DFT results

PdRb2S2 (Immm), uniaxial [100] strain of +0.5% by PBEsol+DMFT → highest long-lived on-site d-electron moment in the paramagnetic (PM) phase 0.014 μB, maximum instantaneous local moment of a d shell 0.788 μB